Task: estimate the PBEsol ΔSCF on r2SCAN+rVV10 geometries result for a surface Cu atom (bonded to 8 Cu, and to Cl of the adsorbate; 0.1 Å above the adsorbate-free surface's top heavy atom; one of 3 alike) beside reacted SiHCl3 (split into Cl2HSi (on Cu) and Cl (on Cu)) on bare Cu(100) slab (areal coverage of 0.99 per square nanometer) (remark: its lab check passed, but had no case like this; other products may be lower).
Answer: core-level Cu 2p3/2 binding energy (from the Fermi level, calibrated to one measured line) 932.49 eV and core-level Cu 2p3/2 binding-energy shift (relative to the substrate's own line) -0.32 eV